[r2SCAN] interstitial F in amorphous InGaZnO4, at a site where it rests at charge -1 as a fluoride ion, with F bonded to Zn at 2.08 Å, In at 2.20 Å, Zn at 2.39 Å, Zn at 2.50 Å, Fermi level at the conduction band minimum, against ½F2 (remark: a learned potential made the glass; not checked against measurements; one site in one model): defect formation energy, q = -1 = -3.17 eV
[PBEsol ΔSCF on r2SCAN+rVV10 geometries] (101) surface of α-cristobalite SiO2 with a single-silanol density of 4.9 nm⁻², C atom (in C4H10Al; bonded to 3 H and C; 2.7 Å above the adsorbate-free surface's top heavy atom) of the adsorbed product of the step O-H* + AlEt3 → O-AlEt2* + C2H6, surface coverage 0.61 nm⁻² (remark: not checked against measurements; the product may have lower forms): ΔE_B(C 1s) relative to C bound to 3 H and C in the free Al(C2H5)3 molecule = -0.44 eV
[harmonic transition-state theory on rev-vdW-DF2] the reaction Ru(chd)(CO)3* → Ru(cyclo[CH2CHCHCHCHCH])(CO)3* + H* on Ru(0001) precovered with 5.0 O per nm², 1.59 nm² cell, chd: 1,3-cyclohexadiene (remark: this method missed its lab check on clean surfaces' barriers; the barrier may be too high, as the path starts above the reactants' lowest state; may be too fast, as any rise to the separated fragments isn't counted): log10 k_fwd (s⁻¹) at 200 °C = 3.3, log10 k_fwd (s⁻¹) at 300 °C = 5.2, log10 k_fwd (s⁻¹) at 400 °C = 6.6, log₁₀ of the reaction probability per gas-surface collision at 300 °C, without blocking by the layer = 0.0
[transition-state theory on HSE06-D3(BJ)//r2SCAN+rVV10] surface-fluorinated monoclinic HfO2(-111) (F coverage: 18.3 atoms/nm²), ligand transfer F* + HI → I* + HF, which hands I to a top Hf atom (originally bonded to 5 F and 3 O), 1.31 nm² surface cell (remark: r2SCAN+rVV10 missed its lab check on barriers; a lower path may exist; the starting site has a lower form; the surface is metastable, as it has a lower form): log10 of the rate of passing over the activation barrier in s⁻¹ per available site, gas reactant at 1 Torr, 150 °C = -4.4, log10 of the rate of passing over the activation barrier in s⁻¹ per available site, gas reactant at 1 Torr, 250 °C = -3.1, log10 of the rate of passing over the activation barrier in s⁻¹ per available site, gas reactant at 1 Torr, 350 °C = -2.2, log10 k (k in s⁻¹) at 150 °C, starting from the adsorbed state = 0.5, log10 k (k in s⁻¹) at 250 °C, starting from the adsorbed state = 2.7, log10 k (k in s⁻¹) at 350 °C, starting from the adsorbed state = 4.2